According to DFT (r2SCAN), F_C–Ga_Si in 4H-silicon carbide (4H polytype, charge 0, on the Si site with 4 C at 1.89 to 1.90 Å and the C site with 4 Si at 1.89 Å, atom: Ga with 3 C at 1.94 to 1.95 Å and 1 F at 2.07 Å, part of the defect) has a Ga Bader charge q (ground state) of 1.30 e.

At the r2SCAN on r2SCAN+rVV10 geometries level, a surface Ga atom (bonded to 3 O, and to Cl of the adsorbate; 0.1 Å below the adsorbate-free surface's top heavy atom; one of 4 alike) beside reacted Si2Cl6 (split into Cl4Si2 (on O) and 2 × Cl (on Ga)) on clean β-Ga₂O₃(010) surface (coverage 0.73 per nm²) (remark: the surface is metastable, as it has a lower form; other products may be lower) shows a ground-state QTAIM charge of Ga of 1.84 e, a Bader charge of Ga with the core hole (hole charge included) of 2.19 e and a spread of initial-state Ga 2p3/2 binding-energy shifts over like sites (maximum minus minimum) of 0.43 eV.

At the DFT (r2SCAN) level, N_As–Se_As in ZB gallium arsenide (charge +1) shows a Bader charge of one Ga atom 1.3 Å from the defect center of 0.92 e, an average Bader charge of 2 Ga atoms 2.9 Å from the defect center of 0.87 e, an average Bader charge of 2 Ga atoms 3.3 Å from the defect center of 0.71 e, an average Bader charge of 2 As atoms 3.4 Å from the defect center of -0.67 e, a Bader charge of one Ga atom 3.9 Å from the defect center of 0.85 e and a Bader charge of one As atom 4.4 Å from the defect center of -0.67 e.

At the r2SCAN on r2SCAN+rVV10 geometries level, a surface Ga atom (bonded to 3 As, and to P of the adsorbate; 0.6 Å below the adsorbate-free surface's top heavy atom) beside intact adsorbed PH3 on clean (110)-oriented In₀.₅Ga₀.₅As surface (coverage 0.69 per nm²) (remark: the alloy is an ordered stand-in) shows a ground-state QTAIM charge of Ga of 0.69 e and a Bader charge of Ga with the core hole (hole charge included) of 0.62 e.